Simulation summary

Q: What does PBE+D3(BJ) give for W3MoS2Se6 (P3m1) (-1% uniaxial strain along [1-100])?
A: The volume per atom is 19 Å³/atom.

Q: What does DFT (PBE) give for Ag$_{2}$PdO$_{2}$ (Immm) (remark: without LO-TO splitting)?
A: The highest phonon wavenumber at q = 0 (without LO–TO splitting) is 450 1/cm.